HSEsol predicts that the V(O)–V(Si) center in low quartz (SiO2) (in its lowest form at each charge) (remark: the supercell may bias an open shell's anisotropy; depends on the cell's size; not checked against measurements) has a dΔE_f/dε for (001) in-plane biaxial strain (positive in tension), q = -1, ε_F = 0 at the VBM of -44 meV/%, a strain sensitivity of the defect formation energy under [100] uniaxial tensile stress, signed minimum over orientations (q = -1, Fermi level at VBM) of -71 meV/% and a maximum strain derivative of the defect formation energy over orientations, uniaxial tension along [100], charge state -1, Fermi level at the VBM of 65 meV/%.

r2SCAN ΔSCF gives a Ga atom (with a share of the trapped electrons; neighbours O at 1.90, 1.93 and 1.95 Å; nearest metal In at 2.60 Å; 1.97 Å from the defect) at an O vacancy holding one H (charge -1; as H on metal; the missing O was bonded to 1 In, 2 Ga and 1 Zn; nearest metals In at 1.6 Å, Ga at 2.0 Å, Ga at 2.1 Å, Zn at 2.7 Å and Ga at 3.5 Å) in non-crystalline In–Ga–Zn oxide with [In]:[Ga]:[Zn] = 2:3:1 (remark: not checked against measurements; a learned potential made the glass; it may ionize in a larger cell; metals trap two of the electrons, and in HSE06 such forms are almost never as stable as charge +1; without the cell's charged background, about 0.2 eV higher per unit of positive charge) a Ga 2p binding energy relative to the average for gallium in the defect-free film of -0.95 eV.

r2SCAN+rVV10 gives C2H6 adsorbed on chlorinated rutile TiO2(110), with 2.6 terminal Cl and 2.6 bridging Cl per nm² (coverage 0.87 per nm², intact) a shortest bond length between an H atom of the adsorbate and an Ti atom of the surface of 2.39 Å, a largest change in C–H bond distance upon adsorption of 0.011 Å and a largest change in C-C bond length on adsorption of -0.006 Å.

HSE gives a Fe(Zr) center in m-ZrO2 (charge -2, spin 2, about C1 symmetry) a sum of Fe atomic spin populations of 3.74 electrons, a sum of O atomic spin populations of 0.23 electrons and a sum of Zr atomic spin populations of 0.02 electrons.

LAK on r2SCAN geometries gives a Zn atom (bonded to 4 O; 3.55 Å from the defect) at an O vacancy with one H 3.9 Å away (charge +1; as H on metal; the missing O was bonded to 3 Ga; the metals nearest to the vacant site are Ga at 1.8 Å, Ga at 2.1 Å, Ga at 2.4 Å, Ga at 2.9 Å and Ga at 3.2 Å) in amorphous Ga-Zn-O with Ga:Zn = 5:1 (remark: such values missed their lab check; a learned potential made the glass) an electric quadrupole interaction constant C_Q(⁶⁷Zn) of -27.9 MHz.

RPBE on rescaled r2SCAN geometries gives a substrate-free layer, 1.07 nm thick, parallel to the (001) plane of orthorhombic TiSi2 [Cmcm, no. 63] (6 atomic layers) a g(E_F), electronic density of states per atom at the Fermi level of 0.307 states/(eV atom).

RPBE//r2SCAN+rVV10 gives the etch reaction LaCl3(s) + H(Me2amd)(g) → LaCl2(Me2amd)(g) + HCl(g) (Me2amd = N,N'-dimethylacetamidinate) of LaCl3 bulk [P63/m] (remark: only r2SCAN+rVV10 has a lab check's verdict) a net reaction energy per atom removed of 1.79 eV.

HSE06 on r2SCAN+rVV10 geometries gives layered hexagonal phase of AlN containing zinc at 8.33% and titanium at 8.33% of the cation sites, constrained to stay flat (clamped to the wurtzite phase's (0001) plane at 0% biaxial strain, one quasi-random Al40Zn4Ti4N48 cell) (remark: not checked against measurements) a top of the valence band relative to that in the wurtzite film after aligning at the anion sites of 0.93 eV and a ΔE_c (conduction-band edge minus that of the wurtzite film, anion-referenced) of 0.29 eV.

RPBE//rev-vdW-DF2 predicts that the dissociation of adsorbed SiH3CH2CHCH2 into adsorbed SiH2CH2CHCH2 and H on Ni/Si-terminated NiSi(010) (b < a < c setting) has a reaction barrier measured from the adsorbed reactant of 0.14 eV and an apparent activation energy relative to the gas-phase reactant of -1.24 eV.

DD-RSH-CAM predicts that a Li(i) center in cubic ordered Ga0.75Al0.25P [P-43m, no. 215] (an ordered alloy) (remark: a lower state may be missing; this method missed its lab check) has a most positive stable charge state of 1 e and a lower limit of the stable charge states of 0.00 e.

HSE predicts that the La(Hf)–La(Hf) center in tetragonal HfSiO4 [I4_1/amd, no. 141] (charge -1, spin 1/2, about C2h symmetry, nucleus: O with 1 Si at 1.60 Å, 1 Hf at 2.09 Å and 1 La at 2.50 Å, 2.47 Å from the atom with the most spin, mean of 2 alike) (remark: the sign means little, as η is near 1) has an eQV_zz/h at the ¹⁷O nucleus of 3.10 MHz and an EFG asymmetry parameter η of 0.99.

r2SCAN+rVV10//rev-vdW-DF2 gives CH2CH2OH on CH2CHCH2/Ru(0001) at a precoverage of 2.9 CH2CHCH2/nm² (1.02 nm² cell) (remark: the same calculation in rev-vdW-DF2 missed its lab check on clean surfaces) an energy of formation from CH4(g), H2O(g) and H2(g) of 1.47 eV and a change in E_ads with respect to the pristine surface (positive = less strongly bound) of 0.30 eV.

rev-vdW-DF2//r2SCAN+rVV10 gives the etch step (*N)(*O)2SiF + H2O(g) → (*O)2SiF(OH) + *NH (H2O breaking the Si-N back bond) on amorphous Si2N2O surface with 1.7 NH2/nm², 3.4 OH/nm² and 3.4 NH/nm² (at the Si that starts bonded to F at 1.59, O at 1.62, O at 1.62 and N at 1.70 Å, whose 1.70 Å bond breaks, 1.18 nm² cell) (remark: not checked against measurements; its edge-sharing tetrahedra may be unusually reactive; one patch of a glass that a learned potential made; one site of one small amorphous model; the path runs on past a lower adduct; the surface is metastable, as it has a lower form) a reaction energy from separated reactants to product of -0.17 eV.

r2SCAN+rVV10 predicts that antipolar orthorhombic (Pbca) ZrO2 with Al on 6.25% of the cation sites and V on 6.25% of the cation sites (stress-free, one quasi-random Zr28Al2V2O64 cell) has a mean atomic charge of Al from Bader analysis of 2.60 e, a mean atomic charge of Zr from Bader analysis of 2.69 e, a mean atomic charge of V from Bader analysis of 2.34 e and a mean atomic charge of O from Bader analysis of -1.33 e.

PBEsol ΔSCF on r2SCAN+rVV10 geometries gives an In atom (in C2H6In; bonded to 2 C, and to 2 O of the surface) of reacted InMe3 (split into C2H6In (on O) and CH3 (on Ge)) on dimerized Ge(100) (2×1) fully covered by OH/H pairs, one per dimer, with the OH groups in line along one side of the row (coverage 0.78 per nm²) (remark: its lab check passed, but had no case like this; its calibration, in a metal, may not carry over; other products may be lower) a binding energy E_b of the indium 3d5/2 level with respect to the vacuum level of the surface without adsorbates (calibrated to one measured line) of 449.46 eV.

binary-encounter-Bethe (BEB) theory on G0W0 levels//ωB97X-D3(BJ) predicts that gaseous SbH2F (name: fluorodihydridoantimony) (remark: not checked against measurements) has an electron energy E_max at peak ionization cross section of 74 eV.

LAK on r2SCAN geometries predicts that Se-doped InGaZnO4 (R3m, 11.1% of Ga sites substituted, 1.4×10²¹ cm⁻³) (crystal with Ga and Zn in separate layers, periodic array of neutral dopants, at the undoped r2SCAN lattice, site symmetry m, no spin-orbit coupling) (remark: not checked against measurements; another form is close in energy, and other methods may prefer it) has a theoretical mean energy of the lowest minority-spin impurity band in the gap above the valence band edge of 0.22 eV, a theoretical bottom of the lowest minority-spin impurity band in the gap, above the valence band edge of 0.03 eV, a theoretical upper edge of the lowest impurity band for minority spin in the forbidden gap relative to the valence-band top of 0.26 eV, an electron filling of the lowest-energy minority-spin impurity band in the bandgap of 100 %, a Se site-projected fraction of the lowest minority-channel impurity band in the gap of 16 % and a share of the lowest minority-spin intragap impurity band carried by the host atoms adjacent to the Se dopant of 54 %.

HSE06 ΔSCF on r2SCAN+rVV10 geometries gives an F atom (bonded to C, and to Hf of the surface) of intact adsorbed CF4 on fluorinated monoclinic HfO2(001), with 7.6 bridging F per nm² (coverage 0.95 per nm²) (remark: its lab check passed, but had no case like this; one of several forms of this termination; the surface is metastable, as it has a lower form) a binding energy E_b of the fluorine 1s level with respect to the vacuum level of the surface without adsorbates (calibrated to one measured line) of 694.91 eV.

r²SCAN gives P63mc 4H-SiC with 6.25% Se occupancy of the Si sublattice (3.0×10²¹ cm⁻³) (periodic array of neutral dopants, site beside 4 C (quasi-cubic), at the undoped r2SCAN lattice, site symmetry m, no spin-orbit coupling) (remark: not checked against measurements; another form is close in energy, and other methods may prefer it; one dopant per cell can't show mixed charge states) a host-band free-carrier count per dopant of 0.00.

r2SCAN+rVV10 gives a single indium adatom on the silicon (100)-(2×1) surface with one chlorine atom bonded to every dimer atom (remark: this method missed its lab check on barriers; may depend on the cell and k-mesh) a lowest hopping diffusion barrier of 0.346 eV and a second-lowest directional hopping barrier for surface diffusion of 0.385 eV.

HSE06//r2SCAN+rVV10 predicts that a single Ru adatom on monolayer WSe2 under 3% of biaxial tension (remark: the same calculation in r2SCAN+rVV10 missed its lab check on barriers) has a lowest hopping diffusion barrier of 1.040 eV.

harmonic transition-state theory on rev-vdW-DF2 gives the reaction AlHI* → AlI* + H* on Al-terminated Ni2Al3(10-11) (remark: this method missed its lab check on barriers) a log10 of the rate constant of the forward reaction in s⁻¹ at 200 °C of 9.8, a log10 of the rate constant of the forward reaction in s⁻¹ at 300 °C of 10.3, a log10 of the rate constant of the forward reaction in s⁻¹ at 400 °C of 10.7 and a lg(k_rev/s⁻¹) at 300 °C, site-normalised, unit coverages of 8.3.

HSE06 on r2SCAN geometries gives an O atom (neighbours Zn at 1.88 Å (which has 4 O), Zn at 1.88 Å (4 O), Zn at 1.94 Å (4 O); 3.63 Å from the defect) at an O vacancy with one H 4.8 Å away (charge -1; as H on metal; the missing O was bonded to 1 In and 2 Zn; the metals nearest to the vacant site are In at 1.4 Å, Zn at 2.0 Å, Zn at 2.5 Å, Zn at 3.1 Å and Zn at 3.3 Å) in non-crystalline In–Ga–Zn oxide with [In]:[Ga]:[Zn] = 1:1:2 (remark: such values missed their lab check; a learned potential made the glass; metals trap two of the electrons, and in HSE06 such forms are almost never as stable as charge +1) a ¹⁷O quadrupolar coupling constant C_Q of 4.94 MHz and an EFG asymmetry parameter η of 0.57.

rev-vdW-DF2//r2SCAN+rVV10 predicts that the reaction Ca* + 2 HCl(g) + CO(g) → Ca vacancy holding 2 H + CaCl2(CO)(g) at a top Ca atom (originally bonded to 5 O) on unpassivated CaO(100) surface (1.37 nm² cell) (remark: not checked against measurements) has a net reaction energy per atom removed of -0.14 eV.

r2SCAN with HSE06 band edges predicts that a Bi(Ge) center in rutile GeO2 (remark: this method missed its lab check) has a most positive stable charge state of 1 e and a lower limit of the stable charge states of -1 e.

B3LYP-D4/C-PCM with no outer waters predicts that the aqueous species Mn(C2H3N3)2(H2O)4²⁺ (octahedral, sextet, ligand bound by 2 ring N, protonated at ring N ×2; ligand, in any protonation state: 1,2,4-triazole) has a highest harmonic vibrational frequency of 3835 cm^-1.

r²SCAN predicts that C on Si's site next to C on Si's site in β-Si3N4 [P63/m] (net spin 0 μB at charge -2 and 1 μB at charge -3, in a metastable form at charge -2) (remark: it has rearranged away from the named sites; one charge is never the lowest (negative U); such values missed their lab check) has a relaxation energy in charge state -2, from the equilibrium geometry of charge state -3 of 1.23 eV and a relaxation energy in charge state -3, from the equilibrium geometry of charge state -2 of 2.31 eV.

rev-vdW-DF2 gives the reaction CH3C(CH)NH2* → CH2C(CH)NH2* + H* on Al/Cu-terminated θ-CuAl2(101) (remark: this method missed its lab check) a reaction barrier measured from the adsorbed reactant of 1.14 eV.

RPBE//rev-vdW-DF2 gives N(CH3)2 ligand loss, Mo((CH3)3CN)2(N(CH3)2)2(ads) → Mo((CH3)3CN)2(N(CH3)2)(ads) + N(CH3)2(ads), on Mo(321) with 16.2 B atoms/nm² preadsorbed (1.67 nm² cell) an apparent activation energy relative to the gas-phase reactant of -0.47 eV and a coverage-induced shift of the transition-state energy from its clean-surface value, both relative to the gas phase of -0.29 eV.

RPBE on r2SCAN geometries predicts that Sn diffusion by exchange with a vacancy in tetragonal Nb4N3 [I4/mmm, no. 139] (on Nb's site, paired with a vacancy of Nb) (remark: not checked against measurements; the host rearranges differently round the pair and the lone vacancy) has a binding energy of the solute–vacancy pair (positive values mean binding) of 0.65 eV.

DD-PBE0 on HSE06 geometries predicts that the Ge(Al)–Si(Al) center in sapphire (Al2O3) (charge +1, spin 1/2, about C1 symmetry, nucleus: O with 3 Al at 1.85 to 1.97 Å and 1 Ge at 1.94 Å, 1.94 Å from the atom with the most spin) (remark: this charge is never the stable one; the sign means little, as η is near 1) has an eQV_zz/h at the ¹⁷O nucleus of 2.53 MHz.

ωB97M-V/SMD//B3LYP-D4 gives the second transition state in the aqueous cleavage of the Ga-O bond of Ga(OH)2(H2O)-OGa(OH)2(H2O) (a cluster model of Ga2O3) by HO2⁻ (keeping its O-O bond) (3 further explicit waters, etchant at 1 mol/L, a path on which the metal first binds the new group; at this point: Ga-O breaks) a Ga-O Wiberg bond order (bond to the leaving group) of 0.12, a net atomic charge of the gallium centre from intrinsic atomic orbitals of 1.33 e and an IAO partial charge of the leaving oxygen atom of -0.88 e.